Crystal; Symmetry; Functional; Remark; Result
tetragonal CaAl₂Te₄; I422; PBEsol; -; "C13 17.25 GPa; C33 85.89 GPa; C44 20.85 GPa; Poisson's ratio νH in the Hill approximation 0.275"
TiRuPtAl; P4mm; PBEsol; -; "C13 145.8 GPa; C33 395.5 GPa; C44 92.25 GPa; Poisson's ratio νH in the Hill approximation 0.325; longitudinal sound speed in the polycrystalline material 5.541 km/s; transverse elastic wave velocity in the polycrystal 2.819 km/s"
La2YLu3O9; P3m1; PBEsol; -; "C13 99.79 GPa; C33 163.8 GPa; C44 77.28 GPa; Poisson's ratio νH in the Hill approximation 0.384"
tetragonal V₂MnRu₃; P4/mmm; r2SCAN; not the ground state; "C13 141.2 GPa; C33 313.2 GPa; C44 109.0 GPa; largest on-site spin moment 3.973 μ_B; Poisson's ratio νH in the Hill approximation 0.288; longitudinal sound speed in the polycrystalline material 6.254 km/s"
IrPdZnSn; I-4m2; PBEsol; -; "C13 173.1 GPa; C33 231.2 GPa; C44 65.91 GPa; Poisson's ratio νH in the Hill approximation 0.381; longitudinal sound speed in the polycrystalline material 4.370 km/s; transverse elastic wave velocity in the polycrystal 1.914 km/s"
rhombohedral Mn₂AuC; R3̄m; PBEsol; -; "C13 131.9 GPa; C33 303.7 GPa; C44 72.22 GPa; largest on-site spin moment 2.221 μ_B; Poisson's ratio νH in the Hill approximation 0.327"
Ta3In; P4/mmm; PBEsol; -; "C13 126.6 GPa; C33 216.5 GPa; C44 103.5 GPa; Poisson's ratio νH in the Hill approximation 0.295; longitudinal sound speed in the polycrystalline material 4.311 km/s; transverse elastic wave velocity in the polycrystal 2.322 km/s"
Au2BrI; P42cm; optB88-vdW; -; "C13 14.19 GPa; C33 26.82 GPa; C44 4.94 GPa; Poisson's ratio νH in the Hill approximation 0.359"
trigonal SrCa₂N₂; P3̄m1; PBEsol; -; "C13 52.63 GPa; C33 74.70 GPa; C44 49.41 GPa; Poisson's ratio νH in the Hill approximation 0.309; longitudinal sound speed in the polycrystalline material 5.521 km/s; transverse elastic wave velocity in the polycrystal 2.905 km/s"
tetragonal Nb₄CrN₅; I4/m; PBEsol; -; "C13 182.3 GPa; C33 660.7 GPa; C44 107.8 GPa; largest on-site spin moment 2.304 μ_B; Poisson's ratio νH in the Hill approximation 0.336; longitudinal sound speed in the polycrystalline material 7.671 km/s"
tetragonal V₂Fe₃Al; P4/mmm; r2SCAN; -; "C13 128.8 GPa; C33 290.5 GPa; C44 128.5 GPa; largest on-site spin moment 1.850 μ_B; Poisson's ratio νH in the Hill approximation 0.245; longitudinal sound speed in the polycrystalline material 7.135 km/s"
Fe7PtNi6; P4/mmm; PBEsol; -; "C13 168.4 GPa; C33 320.0 GPa; C44 138.9 GPa; largest on-site spin moment 2.650 μ_B; Poisson's ratio νH in the Hill approximation 0.293"
rhombohedral TaS₂H; R3m; rev-vdW-DF2; -; "C13 9.99 GPa; C33 45.58 GPa; C44 13.55 GPa; Poisson's ratio νH in the Hill approximation 0.235"
hexagonal Zn₃Se₂Te; P6₃mc; BEEF-vdW; -; "C13 25.32 GPa; C33 97.46 GPa; C44 19.40 GPa; Poisson's ratio νH in the Hill approximation 0.290"
Ga2Al4P3Sb3; P-4m2; PBEsol; -; "C13 49.27 GPa; C33 101.0 GPa; C44 45.46 GPa; Poisson's ratio νH in the Hill approximation 0.267; empirical Vickers hardness estimate 5.549 GPa"
trigonal CsKCd₂P₂; P3̄m1; PBEsol; -; "C13 10.57 GPa; C33 37.03 GPa; C44 14.26 GPa; Poisson's ratio νH in the Hill approximation 0.237; longitudinal sound speed in the polycrystalline material 3.734 km/s; transverse elastic wave velocity in the polycrystal 2.193 km/s"